Task: estimate the r2SCAN result for TaN (Fm-3m, #225) (under uniaxial tension along [110], all other stress components relaxed) (remark: in r2SCAN the structure is unstable, or nearly so, even before it's strained).
Answer: d(Ta–N) of the most stretched bond at tensile strain ε = 7.2% 2.227 Å and d(Ta–N) of the most stretched bond at tensile strain ε = 7.5% 2.228 Å